First-principles data

According to HSE06, Mn on Ga's site next to a vacancy of N in wurtzite GaN (space group P63mc) (charge +1, spin 2, about Cs symmetry, nucleus: Mn with 3 N at 1.92 to 1.93 Å, part of the defect and with the most spin) (remark: transition-metal guests' couplings missed their lab check; the orbital term is left out, and may be large) has a principal ⁵⁵Mn hyperfine value (smallest in size) of 3.82 MHz, a principal ⁵⁵Mn hyperfine value (middle in size) of -34.8 MHz, a principal ⁵⁵Mn hyperfine value (largest in size) of -69.1 MHz and a core-polarization part of the isotropic ⁵⁵Mn hyperfine coupling of -237 MHz.

According to r²SCAN, a pair made of a missing arsenic atom and silicon on the arsenic site in ZB GaAs (net spin 1 μB at charge -1 and 0 μB at charge -2, in a metastable form at charge -1) (remark: one charge is never the lowest (negative U); the pair isn't bound at some charges) has a mass-weighted displacement ΔQ between the charge states (-1/-2) of 13.57 amu^½ Å and a largest displacement of an atom between the charge states (-1/-2) of 0.78 Å.

According to r²SCAN, a Zn atom (with a share of the trapped electrons; neighbours O at 1.95, 1.98 and 2.03 Å; nearest metal Zn at 2.45 Å; 2.58 Å from the defect) at interstitial H (charge -1; as a hydroxyl; nearest metals Zn at 2.3 Å, Ga at 2.4 Å, Ga at 2.5 Å, Zn at 2.6 Å and Ga at 3.3 Å) in amorphous Ga-Zn-O with Ga:Zn = 2:1 (remark: not checked against measurements; a learned potential made the glass; it may ionize in a larger cell; metals trap two of the electrons; without the cell's charged background, about 0.2 eV higher per unit of positive charge; with the core hole its sign may differ) has an initial-state Zn 1s binding-energy shift (relative to its element's mean in the defect-free film) of 0.03 eV and an initial-state Zn 1s binding-energy shift (relative to the same atom without the defect) of -0.29 eV.

At the DD-r2SCAN level, a pair made of interstitial hydrogen and sulfur on the oxygen site in monoclinic HfO2 (space group P21/c) (on the O site with 3 Hf neighbours at a mean 2.08 Å, net spin 0 μB at charge +1 and 1 μB at charge 0) (remark: one charge is never the lowest (negative U); the host also self-traps holes; such values missed their lab check) shows an emission width at 0 K (hole capture at charge 0) of 0.53 eV.

At the PBEsol on HSE06 geometries level, N on O's site next to a vacancy of Al in θ-Al2O3 (space group C2/m) (charge +3, spin 1/2, on the Al site with 4 O at a mean 1.77 Å and the O site with 3 Al at a mean 1.83 Å, about Cs symmetry, nucleus: N with 3 O at 1.32 to 1.34 Å, part of the defect and with the most spin) shows an isotropic ¹⁴N hyperfine coupling a of 111 MHz, an axial ¹⁴N hyperfine coupling b (A∥ = a + 2b) of 26.9 MHz, a quadrupole coupling eQVzz/h of ¹⁴N of -5.94 MHz and a net spin on the atom (in its Voronoi cell) of 0.439 electrons.

At the PBEsol on r2SCAN+rVV10 geometries level, a free-standing (110) slab of tetragonal (P42/nmc) Hf0.5Zr0.5O2 with 8 cation layers (indexed on a 3.6 × 3.6 × 5.2 Å cell, Hf and Zr in alternate planes, with 2 × (O replaced by 2 F) on each face per 26 Å² cell) (remark: not checked against measurements; the bare film is only metastable; it may have no barrier to the lower form; only metastable) shows an energy change from the bare film (per O replaced by 2 F, taking up HF and giving off H2O, negative if favorable) of -2.474 eV.

At the rev-vdW-DF2 level, the band of the Si-H stretch of SiH2 bonded to Ge and Si (2 modes per cell) at the reacting site after the step Si2H6(g) → Si2H5* + H* (at two bonded surface atoms (bare Si and bare Ge)) on otherwise H-covered Si(110) (1.3 nm² cell) (remark: the product may have lower forms) shows a mean length of the stretching bonds of 1.503 Å.

At the r2SCAN+rVV10 with HSE06 band edges level, Pd on Ga's site in GaAlSb2 (space group P-4m2) (an ordered alloy, with the pure elements as reservoirs) (remark: a lower state may be missing; not checked against measurements) shows a formation energy with Fermi level in mid gap of 1.54 eV and a most stable charge with Fermi level in mid gap of -1 e.

At the BEEF-vdW on rev-vdW-DF2 geometries level, an ordered monolayer of the thiol C2H6S (R-SH → RS* + ½ H2, R = ethyl) on unmodified aluminum (111) (3.63 molecules per nm², 1 per cell) (remark: not checked against measurements; a thicker slab binds a little more weakly) shows a reaction energy per molecule (from the uncoated surface and the gas, negative if favourable) of -1.12 eV.

According to r²SCAN, missing O atom with 2 F atoms added, near the boundary of amorphous Hf0.5Zr0.5O2 on amorphous SiO2 (1.2 Å into the amorphous Hf0.5Zr0.5O2 from interface 1) (remark: one site in one model; a nearby site is lower; a lower state of another sort isn't counted; a lower structure may be missing; includes a wider rearrangement of the stack; not checked against measurements) has a binding energy (positive if bound) relative to 2 free F atoms (Fermi level at the VBM of amorphous Hf0.5Zr0.5O2) of 6.34 eV and a binding energy (positive if bound) relative to 2 free F atoms (Fermi level at mid-gap of amorphous Hf0.5Zr0.5O2) of 10.56 eV.

According to PBE0-D3(BJ)//ωB97X-D3(BJ), an intermediate of the gas-phase ligand exchange MnCp2 + AlCl3 → MnCpCl + AlCpCl2 (sextet, with both the old and the new bonds) (remark: not checked against measurements; a ground state's spin is unsure) has an enthalpy at 298 K relative to the separated reactants of -129.5 kJ/mol.

According to r²SCAN, an O atom (bonded to 4 In; to 3 In without the defect; 3.95 Å from the defect) at interstitial H (charge -1; as a hydroxyl; nearest metals In at 2.4 Å, In at 2.7 Å, In at 2.7 Å, In at 3.0 Å and Ga at 3.2 Å) in amorphous In-Ga-Zn-O (In:Ga:Zn = 3:1:1) (remark: not checked against measurements; a learned potential made the glass; the structure isn't a minimum in HSE06; it may ionize in a larger cell; metals trap two of the electrons, and in HSE06 such forms are almost never as stable as charge +1; without the cell's charged background, about 0.2 eV higher per unit of positive charge; with the core hole its sign may differ) has an initial-state O 1s binding-energy shift (relative to its element's mean in the defect-free film) of -0.43 eV and an initial-state O 1s binding-energy shift (relative to the same atom without the defect) of 0.12 eV.